Calculated properties

[DFT-LDA] Re3S3Se2Te (P3m1): net magnetic moment μ = 0.00 μB per atom
[DFT-LDA] NbSb₆O₁₂ (R3̄, #148): D(E) averaged from about 0.4 eV below to about 0.4 eV above E_F = 0.303 states/eV per atom
[r2SCAN meta-GGA] Mg₂ZrSiO₆ (R3, #146): bulk modulus B = 209 GPa
[HSE06 hybrid DFT] Ag₄Al₅ (P1̄, #2): cell volume per atom = 16.7 Å3/atom